DFT results

SrAl₂PbO₆ [P4/mmm, no. 123] (under an applied pressure of 3 GPa) was studied in PBE, where its density of electronic states g(E) within roughly 0.2 eV on either side of the Fermi level equals 0.528 states/eV per atom.

K3TaNb2O9 [Cmmm] (+0.5% uniaxial strain along [010]) was studied in PBEsol, where its volume per atom equals 12.7 Å3/atom.

Mg₂GeZnO₄ [Amm2, no. 38] (at the lattice parameters of Mg₂CdZnO₄) was studied in HSE06, where its theoretical energy band gap equals 2.17 eV.

Ag₆SnBi [Pmm2, no. 25] was studied in PBEsol (remark: doubtful: it includes the strain energy of another functional's geometry), where its formation enthalpy equals 0.03 eV per atom.